Relaxed structures from a DFT study of C on Ga's site at the As core of the Lomer edge dislocation in GaAs (F-43m)

They can include metastable forms and reference structures, such as a clean host or a free molecule. Learned potentials proposed many of the starting structures, and made any amorphous part.

The defect in the dipole's cell (As280CGa279, charge +1), relaxed in r2SCAN:
560
Lattice="19.9079 -20.1493 -2.0116 19.9108 20.1493 1.9971 0 0 16.0337" pbc="T T T"
Ga 19.995 -17.98 -0.012
As 22.084 -16.549 -0.011
As 18.172 -16.428 0.009
Ga 24.448 -12.279 -0.012
Ga 16.553 -12.155 -0.015
Ga 20.465 -12.234 -0.008
Ga 12.638 -11.993 -0.011
As 26.519 -10.879 -0.011
As 18.536 -10.759 -0.012
As 22.472 -10.802 -0.01
As 10.62 -10.683 -0.007
As 14.642 -10.685 -0.011
Ga 8.62 -6.68 0
Ga 12.599 -6.68 -0.009
Ga 16.504 -6.57 -0.01
Ga 20.371 -6.482 -0.01
Ga 24.375 -6.47 -0.01
Ga 28.452 -6.387 -0.011
Ga 32.541 -6.359 -0.011
As 10.611 -5.369 -0.004
As 6.714 -5.229 -0.001
As 14.507 -5.229 -0.007
As 18.357 -5.04 -0.008
As 22.312 -5.029 -0.009
As 26.34 -4.979 -0.01
As 34.672 -4.977 -0.012
As 30.469 -4.861 -0.011
Ga 9.396 -1.248 -0.006
Ga 11.828 -1.249 -0.001
C 32.524 -0.926 -0.013
Ga 5.563 -0.824 -0.003
Ga 15.669 -0.824 -0.005
Ga 1.566 -0.726 -0.002
Ga 19.677 -0.742 -0.006
Ga 23.698 -0.703 -0.008
Ga 27.764 -0.597 -0.01
Ga 37.322 -0.56 -0.016
As 32.652 -1.912 1.677
Ga 34.77 -3.407 1.891
As 36.976 -2.062 1.946
Ga 36.086 2.278 1.908
Ga 28.819 2.61 1.921
As 30.625 4.136 1.93
As 19.551 -19.39 1.983
Ga 18.336 -15.058 2.016
Ga 22.281 -15.133 1.996
As 24.365 -13.732 1.993
As 20.363 -13.644 2.004
As 16.476 -13.528 1.99
Ga 18.538 -9.368 1.993
Ga 22.466 -9.363 1.996
Ga 26.503 -9.393 1.996
Ga 30.52 -9.392 1.994
Ga 10.614 -9.342 1.997
Ga 14.633 -9.341 1.992
As 8.604 -8.023 2.003
As 12.624 -8.022 1.995
As 16.581 -7.938 1.995
As 20.473 -7.903 1.995
As 24.467 -7.926 1.996
As 28.502 -7.876 1.997
Ga 10.604 -4.039 2.001
Ga 6.829 -3.869 2.006
Ga 14.384 -3.869 1.997
Ga 18.156 -3.63 1.997
Ga 22.119 -3.6 1.996
Ga 26.196 -3.523 1.993
Ga 30.462 -3.333 1.97
As 8.78 -2.522 1.996
As 12.435 -2.524 2.007
As 5.109 -2.216 1.999
As 16.107 -2.215 2
As 20.039 -2.147 1.998
As 24.037 -2.119 1.996
As 28.166 -2.022 1.981
Ga 8.201 1.909 1.998
Ga 13.038 1.908 2.004
Ga 4.084 2.105 2.001
Ga 17.17 2.099 2.002
Ga 21.189 2.148 2
Ga 25.135 2.205 1.995
Ga 32.358 2.479 1.967
As 10.623 3.109 2.001
As 6.265 3.47 1.997
As 14.986 3.463 2.005
As 19.093 3.584 2.003
As 23.072 3.639 2.001
As 26.807 3.905 1.987
As 34.31 3.885 1.984
Ga 8.608 7.726 2.001
Ga 12.631 7.727 2.001
Ga 16.699 7.87 2.003
Ga 20.689 7.902 2.002
Ga 24.593 7.999 1.997
Ga 28.524 8.139 1.986
As 10.618 9.251 2.001
As 14.624 9.274 2.001
As 18.677 9.343 2.002
As 22.607 9.392 2
As 26.517 9.451 1.996
Ga 24.627 13.578 1.999
Ga 16.75 13.691 2
Ga 20.752 13.678 1.999
As 18.808 15.133 1.998
As 22.773 15.109 1.997
Ga 33.23 -0.601 3.845
As 34.643 -4.89 3.936
As 35.443 0.872 3.92
Ga 30.569 5.482 3.931
Ga 19.947 -18.001 3.993
As 22.046 -16.562 3.994
As 18.071 -16.506 3.993
Ga 24.444 -12.28 3.999
Ga 16.547 -12.151 3.992
Ga 20.461 -12.237 4.007
Ga 12.629 -12.002 3.992
As 26.517 -10.88 4
As 18.533 -10.759 3.997
As 22.468 -10.803 4.002
As 10.617 -10.687 3.999
As 14.632 -10.69 3.995
Ga 8.619 -6.684 4.01
Ga 12.598 -6.683 4
Ga 16.503 -6.571 4
Ga 20.372 -6.482 3.999
Ga 24.381 -6.467 3.999
Ga 28.464 -6.371 3.997
Ga 32.563 -6.345 3.985
As 10.61 -5.372 4.005
As 6.714 -5.232 4.008
As 14.505 -5.231 4.003
As 18.357 -5.041 4.001
As 22.315 -5.029 4
As 26.348 -4.974 3.998
As 30.503 -4.841 3.979
Ga 9.391 -1.246 4.003
Ga 11.825 -1.247 4.008
Ga 5.546 -0.824 4.004
Ga 15.673 -0.824 4.004
Ga 1.53 -0.734 4.001
Ga 19.688 -0.742 4.002
Ga 23.724 -0.699 3.999
Ga 37.297 -0.681 3.974
Ga 27.812 -0.632 3.996
As 7.746 0.523 3.999
As 13.479 0.521 4.01
As 3.677 0.699 4
As 17.551 0.694 4.006
As 21.582 0.748 4.004
As 25.617 0.817 4.001
As 29.271 1.335 3.985
As 31.753 1.324 4.034
Ga 10.621 4.641 4.006
Ga 6.42 4.915 4.004
Ga 14.822 4.911 4.008
Ga 18.875 5.009 4.007
Ga 22.847 5.053 4.004
Ga 26.692 5.282 3.985
Ga 34.374 5.278 3.971
As 8.591 6.22 4.006
As 12.651 6.22 4.007
As 16.788 6.413 4.008
As 20.809 6.478 4.007
As 24.677 6.62 3.998
As 28.561 6.779 3.971
As 32.537 6.813 3.982
Ga 14.627 10.77 4.003
Ga 18.669 10.791 4.008
Ga 22.596 10.786 4.004
Ga 26.509 10.801 3.999
As 16.663 12.234 4.004
As 24.559 12.206 4.002
As 12.618 12.288 4.004
As 20.658 12.252 4.003
Ga 22.964 16.522 4.002
Ga 18.976 16.582 3.99
As 21.084 18.011 3.993
As 32.823 -2.005 5.927
As 19.546 -19.397 6.002
Ga 18.294 -15.102 6.001
Ga 22.264 -15.141 5.999
As 20.332 -13.671 5.999
As 24.353 -13.738 5.999
As 16.477 -13.52 6.002
Ga 18.535 -9.368 6.001
Ga 22.47 -9.358 6.001
Ga 26.508 -9.386 6.002
Ga 30.528 -9.384 5.999
Ga 10.611 -9.35 6.008
Ga 14.627 -9.348 6.002
As 8.604 -8.028 6.013
As 12.621 -8.027 6.005
As 16.576 -7.942 6.003
As 20.473 -7.904 6.003
As 24.471 -7.922 6.003
As 28.511 -7.865 6.002
Ga 10.606 -4.04 6.009
Ga 6.83 -3.869 6.014
Ga 14.386 -3.868 6.004
Ga 18.162 -3.628 6.004
Ga 22.133 -3.597 6.003
Ga 26.223 -3.519 6.001
Ga 34.812 -3.502 5.984
Ga 30.532 -3.359 5.985
As 8.781 -2.523 6.004
As 12.435 -2.523 6.014
As 5.108 -2.217 6.008
As 16.111 -2.215 6.008
As 20.047 -2.147 6.006
As 24.056 -2.116 6.004
As 36.977 -2.099 5.987
As 28.222 -2.026 6.002
Ga 8.187 1.907 6.006
Ga 13.036 1.908 6.013
Ga 4.057 2.099 6.007
Ga 17.169 2.098 6.01
Ga 21.186 2.147 6.008
Ga 25.126 2.201 6.005
Ga 35.916 2.193 5.971
Ga 28.793 2.669 5.993
Ga 32.263 2.678 6.016
As 10.617 3.108 6.01
As 6.247 3.466 6.005
As 14.984 3.463 6.014
As 19.091 3.585 6.012
As 23.065 3.64 6.01
As 26.771 3.927 6.002
As 34.284 3.931 5.995
As 30.526 4.268 5.994
Ga 8.607 7.727 6.01
Ga 12.631 7.73 6.011
Ga 16.697 7.872 6.011
Ga 20.689 7.903 6.011
Ga 24.593 7.997 6.003
Ga 28.529 8.128 5.978
As 10.618 9.252 6.011
As 14.624 9.278 6.01
As 18.677 9.344 6.012
As 22.607 9.391 6.007
As 26.521 9.444 5.996
Ga 24.628 13.572 6.01
Ga 16.721 13.738 5.979
Ga 20.747 13.682 6.004
As 18.805 15.145 5.995
As 22.774 15.106 6.006
Ga 19.947 -18.002 8.011
As 22.046 -16.563 8.003
As 18.071 -16.506 8.008
Ga 24.445 -12.28 8
Ga 16.547 -12.152 8.012
Ga 20.461 -12.238 7.993
Ga 12.629 -12.002 8.02
As 26.518 -10.879 8.003
As 18.533 -10.76 8.005
As 22.468 -10.804 7.998
As 10.617 -10.687 8.017
As 14.632 -10.69 8.01
Ga 8.62 -6.684 8.017
Ga 12.599 -6.683 8.007
Ga 16.505 -6.571 8.005
Ga 20.376 -6.48 8.006
Ga 24.386 -6.464 8.006
Ga 28.475 -6.365 8.006
Ga 32.578 -6.36 8.005
As 10.611 -5.372 8.012
As 6.715 -5.232 8.015
As 14.506 -5.23 8.009
As 18.359 -5.04 8.008
As 22.32 -5.027 8.008
As 26.358 -4.969 8.007
As 34.679 -4.947 8.004
As 30.528 -4.835 8.006
Ga 9.39 -1.246 8.011
Ga 11.825 -1.246 8.015
Ga 5.543 -0.825 8.013
Ga 15.674 -0.824 8.012
Ga 1.529 -0.739 8.014
Ga 19.691 -0.742 8.011
Ga 23.729 -0.7 8.009
Ga 37.308 -0.694 8.001
Ga 27.821 -0.629 8.007
Ga 33.23 -0.628 8.004
As 7.743 0.522 8.008
As 13.479 0.521 8.018
As 3.671 0.696 8.011
As 17.552 0.694 8.014
As 21.584 0.747 8.012
As 25.621 0.817 8.01
As 35.421 0.828 8.001
As 29.279 1.34 8.006
As 31.762 1.332 8.005
Ga 10.618 4.641 8.014
Ga 6.411 4.912 8.01
Ga 14.82 4.913 8.017
Ga 18.871 5.011 8.016
Ga 22.841 5.055 8.015
Ga 26.678 5.295 8.009
Ga 34.378 5.297 8.002
Ga 30.527 5.564 8.006
As 8.587 6.218 8.013
As 12.649 6.221 8.015
As 16.785 6.416 8.018
As 20.803 6.482 8.018
As 24.665 6.628 8.012
As 28.519 6.827 8.008
As 32.536 6.827 8.003
Ga 14.633 10.78 8.01
Ga 18.661 10.807 8.007
Ga 22.596 10.786 8.012
Ga 26.518 10.783 8.012
As 24.567 12.195 8.011
As 12.627 12.3 8.005
As 16.655 12.263 7.996
As 20.659 12.256 8.009
Ga 22.966 16.522 8.009
Ga 18.992 16.569 8.006
As 21.085 18.008 8.004
As 19.551 -19.391 10.02
Ga 18.336 -15.059 9.986
Ga 22.28 -15.134 10.002
As 24.365 -13.733 10.003
As 20.362 -13.645 9.994
As 16.476 -13.529 10.014
Ga 18.539 -9.368 10.009
Ga 22.468 -9.363 10.004
Ga 26.508 -9.388 10.006
Ga 30.527 -9.384 10.011
Ga 10.614 -9.342 10.02
Ga 14.633 -9.341 10.011
As 8.604 -8.024 10.022
As 12.624 -8.023 10.013
As 16.582 -7.938 10.01
As 20.475 -7.904 10.009
As 24.469 -7.925 10.007
As 28.511 -7.866 10.008
Ga 10.606 -4.04 10.016
Ga 6.83 -3.869 10.021
Ga 14.386 -3.868 10.011
Ga 18.162 -3.629 10.012
Ga 22.133 -3.598 10.012
Ga 26.223 -3.52 10.013
Ga 34.812 -3.502 10.025
Ga 30.532 -3.359 10.026
As 8.781 -2.523 10.012
As 12.435 -2.523 10.022
As 5.108 -2.216 10.017
As 16.111 -2.216 10.017
As 20.047 -2.147 10.015
As 24.056 -2.116 10.014
As 36.977 -2.099 10.016
As 28.222 -2.026 10.013
Ga 8.187 1.907 10.014
Ga 13.036 1.908 10.02
Ga 4.056 2.099 10.017
Ga 17.169 2.098 10.018
Ga 21.186 2.147 10.016
Ga 25.126 2.201 10.016
Ga 35.916 2.194 10.03
Ga 28.793 2.669 10.019
Ga 32.263 2.678 9.993
As 10.617 3.108 10.017
As 6.246 3.465 10.013
As 14.984 3.463 10.021
As 19.09 3.585 10.02
As 23.065 3.639 10.018
As 26.771 3.926 10.015
As 34.284 3.931 10.009
As 30.526 4.268 10.017
Ga 8.61 7.73 10.015
Ga 12.633 7.735 10.017
Ga 16.697 7.878 10.02
Ga 20.682 7.913 10.02
Ga 24.591 7.999 10.021
Ga 28.528 8.128 10.037
As 10.621 9.259 10.017
As 14.625 9.286 10.018
As 18.668 9.361 10.019
As 22.605 9.395 10.019
As 26.52 9.444 10.027
Ga 24.63 13.573 10.014
Ga 16.745 13.705 10.017
Ga 20.753 13.68 10.016
As 18.811 15.139 10.014
As 22.777 15.106 10.012
As 32.823 -2.005 10.081
Ga 19.995 -17.981 12.015
As 22.084 -16.55 12.008
As 18.172 -16.429 11.992
Ga 24.448 -12.279 12.008
Ga 16.553 -12.155 12.019
Ga 20.465 -12.234 12.006
Ga 12.638 -11.993 12.023
As 26.52 -10.879 12.009
As 18.536 -10.759 12.013
As 22.472 -10.802 12.008
As 10.62 -10.683 12.023
As 14.642 -10.685 12.015
Ga 8.619 -6.68 12.025
Ga 12.599 -6.68 12.016
Ga 16.505 -6.57 12.014
Ga 20.373 -6.482 12.014
Ga 24.38 -6.47 12.012
Ga 28.464 -6.372 12.014
Ga 32.563 -6.346 12.025
As 10.611 -5.37 12.021
As 6.713 -5.23 12.024
As 14.507 -5.229 12.017
As 18.359 -5.04 12.016
As 22.316 -5.029 12.015
As 26.347 -4.975 12.015
As 30.503 -4.842 12.032
Ga 9.391 -1.246 12.018
Ga 11.825 -1.247 12.023
Ga 5.546 -0.824 12.022
Ga 15.673 -0.824 12.02
Ga 1.53 -0.735 12.027
Ga 19.688 -0.742 12.019
Ga 23.724 -0.699 12.019
Ga 37.297 -0.681 12.029
Ga 27.812 -0.632 12.019
As 7.746 0.523 12.017
As 13.479 0.521 12.026
As 3.676 0.699 12.022
As 17.551 0.694 12.022
As 21.581 0.747 12.02
As 25.617 0.817 12.02
As 29.272 1.335 12.027
As 31.753 1.324 11.976
Ga 10.622 4.642 12.019
Ga 6.42 4.915 12.015
Ga 14.822 4.913 12.023
Ga 18.874 5.011 12.023
Ga 22.846 5.055 12.022
Ga 26.691 5.283 12.032
Ga 34.374 5.278 12.033
As 8.593 6.22 12.018
As 12.652 6.222 12.02
As 16.787 6.416 12.023
As 20.807 6.481 12.021
As 24.676 6.62 12.025
As 28.561 6.779 12.044
As 32.537 6.813 12.024
Ga 14.632 10.779 12.025
Ga 18.659 10.807 12.031
Ga 22.592 10.79 12.024
Ga 26.508 10.802 12.024
As 24.558 12.206 12.021
As 12.626 12.299 12.029
As 16.654 12.263 12.038
As 20.656 12.258 12.023
Ga 22.966 16.521 12.018
Ga 18.992 16.569 12.022
As 21.085 18.007 12.018
As 34.643 -4.89 12.073
As 35.444 0.872 12.081
Ga 30.568 5.482 12.08
Ga 33.231 -0.601 12.163
As 19.612 -19.371 14.019
Ga 18.346 -15.053 14.018
Ga 22.288 -15.13 14.016
As 24.37 -13.73 14.014
As 20.37 -13.64 14.016
As 16.474 -13.535 14.019
Ga 18.54 -9.368 14.017
Ga 22.467 -9.364 14.016
Ga 26.504 -9.393 14.015
Ga 30.521 -9.392 14.018
Ga 10.615 -9.339 14.025
Ga 14.634 -9.34 14.019
As 8.605 -8.022 14.029
As 12.626 -8.021 14.021
As 16.583 -7.938 14.019
As 20.475 -7.903 14.018
As 24.467 -7.926 14.017
As 28.503 -7.876 14.015
Ga 10.604 -4.038 14.025
Ga 6.829 -3.868 14.03
Ga 14.384 -3.869 14.02
Ga 18.157 -3.63 14.021
Ga 22.12 -3.601 14.02
Ga 26.196 -3.524 14.02
Ga 30.462 -3.333 14.042
As 8.78 -2.521 14.021
As 12.435 -2.524 14.03
As 5.108 -2.215 14.027
As 16.108 -2.215 14.025
As 20.039 -2.147 14.024
As 24.037 -2.12 14.022
As 28.166 -2.023 14.033
Ga 8.201 1.909 14.021
Ga 13.038 1.908 14.028
Ga 4.084 2.104 14.023
Ga 17.17 2.099 14.025
Ga 21.189 2.148 14.023
Ga 25.135 2.206 14.026
Ga 32.359 2.479 14.042
As 10.623 3.109 14.024
As 6.265 3.47 14.02
As 14.986 3.463 14.029
As 19.093 3.585 14.027
As 23.071 3.64 14.025
As 26.807 3.905 14.029
As 34.311 3.885 14.02
Ga 8.61 7.727 14.023
Ga 12.633 7.729 14.025
Ga 16.698 7.872 14.028
Ga 20.689 7.902 14.026
Ga 24.593 8 14.026
Ga 28.524 8.14 14.029
As 10.619 9.253 14.024
As 14.625 9.278 14.026
As 18.677 9.344 14.026
As 22.606 9.392 14.026
As 26.517 9.451 14.027
Ga 24.625 13.579 14.026
Ga 20.745 13.683 14.029
As 18.803 15.146 14.033
As 22.77 15.11 14.023
Ga 34.769 -3.408 14.117
As 36.975 -2.063 14.058
Ga 36.086 2.278 14.092
Ga 28.819 2.61 14.091
As 30.625 4.136 14.081
Ga 16.72 13.738 14.054
As 32.652 -1.912 14.331
As 7.757 0.525 16.025
As 13.478 0.521 16.035
As 3.703 0.704 16.028
As 17.546 0.695 16.031
As 21.568 0.747 16.028
As 25.579 0.81 16.027
As 32.023 0.894 16.021
As 35.497 0.971 16.017
As 29.355 1.222 16.023
Ga 10.623 4.641 16.029
Ga 6.424 4.915 16.026
Ga 14.823 4.911 16.032
Ga 18.875 5.009 16.031
Ga 22.848 5.053 16.03
Ga 26.687 5.282 16.025
Ga 34.37 5.266 16.019
Ga 30.562 5.518 16.022
As 8.595 6.221 16.028
As 12.652 6.22 16.03
As 16.788 6.413 16.032
As 20.809 6.478 16.031
As 24.676 6.622 16.028
As 28.549 6.791 16.024
As 32.546 6.822 16.02
Ga 14.627 10.77 16.032
Ga 18.669 10.791 16.029
Ga 22.596 10.787 16.03
Ga 26.51 10.802 16.029
As 16.663 12.234 16.03
As 24.559 12.206 16.029
As 12.618 12.288 16.031
As 20.658 12.252 16.029
Ga 22.963 16.525 16.027
Ga 18.976 16.582 16.039
As 21.083 18.012 16.031
